MoVSe4 [P-6m2], on the lattice of MoVS4 by rev-vdW-DF2 => density of states within about 0.2 eV of the Fermi level 0.458 states/eV per atom, spin polarisation near the Fermi level -9.94 %, largest spin moment on one atom 0.413 μB
hexagonal ordered In₀.₅Ga₀.₅Se₀.₅Te₀.₅ [P-6m2] by LDA => volume 28.5 Å³ per atom